DFT results

formula & space group & case & theory & least direct gap by G0W0 from r2SCAN [eV] & excess of the least direct gap over the band gap by G0W0 from r2SCAN [eV] \\
\hline
monoclinic AlNbO₄ & C2/m, #12 & start: r²SCAN & G0W0@r2SCAN & 6.15 & 0.21 \\